Calculated properties

crystal  symmetry  case  theory  substitution energy [eV]
Si3Ti2Zr3  P63/mcm  substitutional tungsten on the titanium site (WTi), 1 in 8  SevenNet-0 (machine-learned potential)  0.57